Calculated properties

Q: What does DFT-r2SCAN give for Li4CaO (I4/mmm)?
A: The bulk modulus is 21 GPa.